| compound | space group | functional | result | lab value |
|---|---|---|---|---|
| copper silver germanide Cu4Ag4Ge | I4/mmm | DFT (r2SCAN) | ρ_calc 9.487 g cm⁻³; average nearest-neighbor distance 2.617 angstrom; unit-cell parameter a 8.237 angstrom; lattice parameter c 3.913 angstrom; mean nearest-neighbour (NN) distance of copper for a coordination number of 12 2.718 angstrom; mean nearest-neighbour (NN) distance of silver for a coordination number of 12 2.776 angstrom | - |
| Mo-Ru-Ag compound MoRuAg | I4mm | DFT (r2SCAN) | ρ_calc 10.66 g cm⁻³; average nearest-neighbor distance 2.655 angstrom; unit-cell parameter a 2.897 angstrom; lattice parameter c 11.31 angstrom; average nearest-neighbor distance at the 10-coordinate Ag site 2.907 angstrom | - |
| rubidium sodium potassium hydride Rb2NaKH4 | Cmmm | hybrid DFT (HSE06) | ρ_calc 2.113 g cm⁻³; average nearest-neighbor distance 2.699 angstrom; unit-cell parameter a 8.073 angstrom; unit-cell edge length b 11.30 angstrom; lattice parameter c 4.084 angstrom; average nearest-neighbor distance at the 6-coordinate Na site 2.756 angstrom | - |
| Hf-Fe-Ni compound Hf8Fe3Ni | P422 | DFT (PBEsol) | ρ_calc 13.06 g cm⁻³; average nearest-neighbor distance 2.640 angstrom; unit-cell parameter a 6.161 angstrom; lattice parameter c 5.539 angstrom; average nearest-neighbor distance at the 4-coordinate Hf site 2.658 angstrom | - |
| PbZn4S4Te | R3m | DFT (r2SCAN) | ρ_calc 5.047 g cm⁻³; average nearest-neighbor distance 2.423 angstrom; unit-cell parameter a 3.974 angstrom; lattice parameter c 52.28 angstrom; average nearest-neighbor distance at the 4-coordinate Pb site 2.833 angstrom | - |
| GeO | P213 | DFT (r2SCAN) | ρ_calc 5.109 g cm⁻³; average nearest-neighbor distance 1.968 angstrom; unit-cell parameter a 4.866 angstrom; average nearest-neighbor distance at the 3-coordinate Ge site 1.968 angstrom | - |
| K-Li-Bi compound KLi2Bi | Pmmn | hybrid DFT (HSE06) | ρ_calc 3.742 g cm⁻³; average nearest-neighbor distance 3.025 angstrom; unit-cell parameter a 4.856 angstrom; unit-cell edge length b 7.185 angstrom; lattice parameter c 6.664 angstrom; mean nearest-neighbour (NN) distance of bismuth for a coordination number of 6 2.860 angstrom | - |
| CSi9 | I-4 | DFT (PBEsol) | ρ_calc 2.502 g cm⁻³; average nearest-neighbor distance 2.130 angstrom; unit-cell parameter a 8.205 angstrom; lattice parameter c 5.221 angstrom; average nearest-neighbor distance at the 4-coordinate C site 1.931 angstrom | - |
| titanium molybdenum boride Ti2MoB6 | P6/mmm | DFT (r2SCAN) | ρ_calc 5.548 g cm⁻³; average nearest-neighbor distance 1.948 angstrom; unit-cell parameter a 5.268 angstrom; lattice parameter c 3.195 angstrom; average nearest-neighbor distance at the 12-coordinate Mo site 2.382 angstrom | - |
| Sr4Ir4TlCdSi2 | I4mm | DFT (r2SCAN) | ρ_calc 8.459 g cm⁻³; average nearest-neighbor distance 2.711 angstrom; unit-cell parameter a 6.169 angstrom; lattice parameter c 15.40 angstrom; average nearest-neighbor distance at the 4-coordinate Tl site 2.789 angstrom | - |
| rhenium boride ReB2 | R-3m | DFT (r2SCAN) | ρ_calc 12.96 g cm⁻³; average nearest-neighbor distance 1.912 angstrom; unit-cell parameter a 2.963 angstrom; lattice parameter c 21.01 angstrom; average nearest-neighbor distance at the 10-coordinate Re site 2.334 angstrom | ReB2 (P63/mmc): density 12.669 g/cm³ (X-ray) |
| Zr-Ag-Cu compound Zr4AgCu | I422 | DFT (r2SCAN) | ρ_calc 7.354 g cm⁻³; average nearest-neighbor distance 2.790 angstrom; unit-cell parameter a 6.864 angstrom; lattice parameter c 5.141 angstrom; average nearest-neighbor distance at the 10-coordinate Ag site 2.834 angstrom | - |
| barium strontium zirconium oxide Ba2SrZr3O9 | P3m1 | DFT (PBEsol) | ρ_calc 5.978 g cm⁻³; average nearest-neighbor distance 2.238 angstrom; unit-cell parameter a 5.890 angstrom; lattice parameter c 7.212 angstrom; average nearest-neighbor distance at the 6-coordinate Zr site 2.082 angstrom | - |
| Ti4Pt4SnSi3 | P-43m | DFT (r2SCAN) | ρ_calc 9.249 g cm⁻³; average nearest-neighbor distance 2.550 angstrom; unit-cell parameter a 5.953 angstrom; mean nearest-neighbour (NN) distance of tin for a coordination number of 4 2.660 angstrom; mean nearest-neighbour (NN) distance of silicon for a coordination number of 4 2.551 angstrom | - |
| tin calcium fluoride SnCaF4 | P4/mmm | DFT (r2SCAN) | ρ_calc 4.353 g cm⁻³; average nearest-neighbor distance 2.408 angstrom; unit-cell parameter a 3.961 angstrom; lattice parameter c 5.708 angstrom; average nearest-neighbor distance at the 8-coordinate Sn site 2.493 angstrom | - |
| HfSi2O6 | Cm | DFT (r2SCAN) | ρ_calc 6.282 g cm⁻³; average nearest-neighbor distance 1.812 angstrom; unit-cell parameter a 13.77 angstrom; unit-cell edge length b 2.866 angstrom; lattice parameter c 4.443 angstrom; angle β between the conventional lattice vectors a and c 94.33 ° | - |
| Pb2GeSn | Pmm2 | DFT (r2SCAN) | ρ_calc 7.132 g cm⁻³; average nearest-neighbor distance 2.786 angstrom; unit-cell parameter a 4.579 angstrom; unit-cell edge length b 4.608 angstrom; lattice parameter c 13.37 angstrom; average nearest-neighbor distance at the 4-coordinate Pb site 2.891 angstrom | - |
| Zr-Ag-Ga compound Zr2AgGa | Fm-3m | DFT (r2SCAN) | ρ_calc 7.685 g cm⁻³; average nearest-neighbor distance 2.934 angstrom; unit-cell parameter a 6.776 angstrom; average nearest-neighbor distance at the 8-coordinate Zr site 2.934 angstrom | - |
| titanium niobium carbide Ti3NbC4 | R-3m | DFT (PBEsol) | ρ_calc 5.795 g cm⁻³; average nearest-neighbor distance 2.161 angstrom; unit-cell parameter a 3.070 angstrom; lattice parameter c 29.97 angstrom; average nearest-neighbor distance at the 6-coordinate Nb site 2.196 angstrom | - |
| rubidium lanthanum iodide Rb3LaI6 | C2/m | DFT (r2SCAN) | ρ_calc 3.603 g cm⁻³; average nearest-neighbor distance 3.323 angstrom; unit-cell parameter a 15.28 angstrom; unit-cell edge length b 9.070 angstrom; lattice parameter c 9.155 angstrom; angle β between the conventional lattice vectors a and c 122.8 ° | - |
| Ga2SbAs | Cm | DFT (r2SCAN) | ρ_calc 5.424 g cm⁻³; average nearest-neighbor distance 2.514 angstrom; unit-cell parameter a 15.48 angstrom; unit-cell edge length b 4.162 angstrom; lattice parameter c 7.205 angstrom; angle β between the conventional lattice vectors a and c 117.6 ° | - |
| SrCaNI | R3m | DFT (r2SCAN) | ρ_calc 4.471 g cm⁻³; average nearest-neighbor distance 2.756 angstrom; unit-cell parameter a 3.913 angstrom; lattice parameter c 22.57 angstrom; average nearest-neighbor distance at the 6-coordinate I site 3.372 angstrom | - |
| PtO | P42/mmc | DFT (r2SCAN) | ρ_calc 13.52 g cm⁻³; average nearest-neighbor distance 2.050 angstrom; unit-cell parameter a 3.128 angstrom; lattice parameter c 5.302 angstrom; average nearest-neighbor distance at the 4-coordinate O site 2.050 angstrom | density 14.1 g/cm³, a = 3.04, c = 5.33 Å (B17 type) |
| tantalum tungsten nitride TaWN | P31m | DFT (r2SCAN) | ρ_calc 16.40 g cm⁻³; average nearest-neighbor distance 2.087 angstrom; unit-cell parameter a 5.202 angstrom; lattice parameter c 4.909 angstrom; average nearest-neighbor distance at the 3-coordinate W site 2.093 angstrom | - |